First-principles data

Formula & Symmetry & System & Method & Remark & Result \\
\hline
8H-ZnS & P6$_3$mc, hexagonal & under uniaxial strain of +0.75% in the [0001] direction & SevenNet-0 (machine-learned potential) & - & elastic strain energy 0.368 meV per atom; uniaxial stress (tension positive) 0.780 GPa \\
InScN$_2$ & P4/mmm, tetragonal & uniaxial strain ∥ [001]: +1.5%, transverse dimensions constant & DFT (PBE) & - & elastic strain energy 2.076 meV per atom; uniaxial stress (tension positive) 3.775 GPa \\
PtPd2NiGe4 & Pm & -3% biaxial strain in the (001) plane & PET-OMAD-S (machine-learned potential) & - & elastic strain energy 16.59 meV per atom; mean biaxial stress (tension positive) -5.984 GPa \\
AlCo & P2$_1$3, cubic & (111) biaxial strain, ε$_∥$ = +3.6%, ε$_⊥$ = 0 & PET-OMat-S (machine-learned potential) & - & elastic strain energy 31.61 meV per atom; mean biaxial stress (tension positive) 10.62 GPa \\
α-GeTe & - & -1.6% equibiaxial strain in (11$\bar{2}$0) & PET-OMat-S (machine-learned potential) & - & elastic strain energy 2.940 meV per atom; mean biaxial stress (tension positive) -1.098 GPa \\
AlGa$_3$As$_3$Sb & Cm, monoclinic & [010], [100] shear strain component = +1.8% & DFT (PBEsol) & - & elastic strain energy 0.754 meV per atom; tangential stress 0.553 GPa \\
Al$_2$Ga$_2$N$_2$AsP & P2, monoclinic & +1.5% equibiaxial strain in (001) & r2SCAN meta-GGA & - & elastic strain energy 4.051 meV per atom; mean biaxial stress (tension positive) 2.715 GPa \\
W$_2$GeSi$_3$ & Amm2, orthorhombic & -1.5% equibiaxial strain in (100) & PET-OMAD-S (machine-learned potential) & - & elastic strain energy 10.66 meV per atom; mean biaxial stress (tension positive) -8.599 GPa \\
tetragonal SiS$_2$ & - & (001) biaxial strain, ε$_∥$ = +1.5%, ε$_⊥$ = 0 & PBE+D3(BJ) & - & elastic strain energy 1.752 meV per atom; mean biaxial stress (tension positive) 0.864 GPa \\
Al$_4$Mo$_6$Nb$_5$Ta & C2, monoclinic & +1.2% equibiaxial strain in (001) & DFT (PBE) & - & elastic strain energy 5.273 meV per atom; mean biaxial stress (tension positive) 4.535 GPa \\
bixbyite La$_2$O$_3$ & - & +0.8% equibiaxial strain in (111) & r2SCAN+D3(BJ) & - & elastic strain energy 1.382 meV per atom; mean biaxial stress (tension positive) 1.505 GPa \\
Al$_2$CuAg & P$\bar{6}$m2, hexagonal & (0001) biaxial strain, ε$_∥$ = -1.5%, ε$_⊥$ = 0 & r2SCAN meta-GGA & doubtful & elastic strain energy 6.006 meV per atom \\
NbTaLi$_2$O$_6$ & Amm2, orthorhombic & +0.75% equibiaxial strain in (100) & DFT (PBEsol) & - & elastic strain energy 0.320 meV per atom; mean biaxial stress (tension positive) 0.806 GPa \\
NiCo$_3$Si$_8$ & Cmmm, orthorhombic & uniaxial strain ∥ [100]: +2%, transverse dimensions constant & PET-OMat-S (machine-learned potential) & - & elastic strain energy 3.584 meV per atom; uniaxial stress (tension positive) 4.244 GPa \\
MgCaCl$_4$ & C2/m, monoclinic & under uniaxial strain of +1% in the [010] direction & PBE+D3(BJ) & - & elastic strain energy 0.371 meV per atom; uniaxial stress (tension positive) 0.475 GPa \\
Pd$_4$LaCaGe$_4$ & C2/m, monoclinic & under uniaxial strain of +1.5% in the [010] direction & PET-OMat-S (machine-learned potential) & - & elastic strain energy 1.075 meV per atom; uniaxial stress (tension positive) 1.181 GPa \\
Ti$_4$AlC$_2$Sn & P$\bar{6}$m2, hexagonal & [11$\bar{2}$0], [0001] shear strain component = +4.5% & PET-OMat-S (machine-learned potential) & - & elastic strain energy 9.045 meV per atom; tangential stress 4.394 GPa \\
AlGaP$_2$ & R3m, rhombohedral & (0001) biaxial strain, ε$_∥$ = -4.5%, ε$_⊥$ = 0 & DFT (PBE) & - & elastic strain energy 53.24 meV per atom; mean biaxial stress (tension positive) -9.848 GPa \\
As$_2$Sb$_2$SeTe$_5$ & Pm, monoclinic & -1% equibiaxial strain in (001) & PBE+D3(BJ) & - & elastic strain energy 1.419 meV per atom; mean biaxial stress (tension positive) -0.798 GPa \\
wurtzite MgTe & P6$_3$mc, hexagonal & (0001) biaxial strain, ε$_∥$ = -4.5%, ε$_⊥$ = 0 & DFT (PBE) & - & elastic strain energy 38.12 meV per atom; mean biaxial stress (tension positive) -4.246 GPa \\
SnTiS$_4$ & P$\bar{3}$m1, trigonal & -0.8% equibiaxial strain in (0001) & SevenNet-0+D3(BJ) (machine-learned potential) & - & elastic strain energy 1.275 meV per atom; mean biaxial stress (tension positive) -1.281 GPa \\
Pb2HfNbO6 & P4/mmm & +0.5% uniaxial strain along [001] & MACE-MPA-0 (machine-learned potential) & - & elastic strain energy 0.240 meV per atom; uniaxial stress (tension positive) 1.091 GPa \\
In$_3$Ru & P4$_2$/mnm, tetragonal & under uniaxial strain of +1.5% in the [001] direction & DFT (PBEsol) & - & elastic strain energy 1.202 meV per atom; uniaxial stress (tension positive) 1.189 GPa \\
WSnO$_5$ & Pmn2$_1$, orthorhombic & uniaxial strain ∥ [100]: +3%, transverse dimensions constant & PET-OMat-S (machine-learned potential) & doubtful & elastic strain energy 11.72 meV per atom; uniaxial stress (tension positive) 8.174 GPa \\
inverse perovskite InSm₃N & - & +1.5% uniaxial strain along [001], other dimensions held & PET-OMat-S (machine-learned potential) & - & elastic strain energy 2.605 meV per atom; uniaxial stress (tension positive) 2.223 GPa \\
AlCo$_2$Ti & P4/mmm, tetragonal & +2% equibiaxial strain in (110) & EAM (force field) & - & elastic strain energy -1.852 meV per atom; mean biaxial stress (tension positive) -0.594 GPa \\
Zr$_4$C$_3$N & R$\bar{3}$m, rhombohedral & -2.25% equibiaxial strain in (0001) & PET-OMAD-S (machine-learned potential) & - & elastic strain energy 17.91 meV per atom; mean biaxial stress (tension positive) -10.60 GPa \\
AlCNi3 & Pm-3m & +1.5% uniaxial strain along [110] & PET-OMAD-S (machine-learned potential) & - & elastic strain energy 1.200 meV per atom; uniaxial stress (tension positive) 2.497 GPa \\
β-SiC & - & -1% equibiaxial strain in (111) & rSCAN & - & elastic strain energy 4.528 meV per atom; mean biaxial stress (tension positive) -6.481 GPa \\
IrMn$_3$ & P6$_3$/mmc, hexagonal & +2.4% equibiaxial strain in (10$\bar{1}$0) & PET-OMAD-S (machine-learned potential) & - & elastic strain energy 20.93 meV per atom; mean biaxial stress (tension positive) 12.02 GPa \\
C40 MoSi$_2$ & - & +2% equibiaxial strain in (0001) & PET-OMat-S (machine-learned potential) & - & elastic strain energy 11.27 meV per atom; mean biaxial stress (tension positive) 6.308 GPa \\
MnLi$_2$SiO$_4$ & Fmm2, orthorhombic & (100) biaxial strain, ε$_∥$ = +1%, ε$_⊥$ = 0 & MACE-MPA-0 (machine-learned potential) & - & elastic strain energy 1.277 meV per atom; mean biaxial stress (tension positive) 1.855 GPa \\